Calculated properties

lithium aluminum silicide (Li12Al3Si4) [I-43d] / DFT-r2SCAN / formation energy -0.1 eV/atom
D4 silver antimony ditelluride / DFT-r2SCAN / formation energy -0.1 eV/atom; vs measured: AgSbTe2 (Fm-3m): formation enthalpy -44.5 kJ/mol (298 K, EMF)
ScAsO3 [R-3] / vdW-DF-cx / formation energy -2.4 eV/atom
iridium gallium silicide (IrGaSi) [Cmce] / DFT-r2SCAN / formation energy -0.6 eV/atom
Ag-Sn compound Ag3Sn [P6_3/mmc] / r2SCAN+rVV10 / formation energy 0.0 eV/atom; vs measured: Ag3Sn (ε, Pmmn): formation enthalpy -16.7 kJ/mol, or -0.0433 eV/atom (298 K, nominal composition Ag0.744Sn0.256, tin solution calorimetry)
Cu3AsO4 [Pmn2_1] / r2SCAN+U / formation energy -0.9 eV/atom
barium tantalum vanadium oxide (Ba2TaVO6) [I4/mmm] / r2SCAN+U / formation energy -3.2 eV/atom
lanthanum lead oxide (LaPb3O) [P4/nmm] / DFT-r2SCAN / formation energy -1.4 eV/atom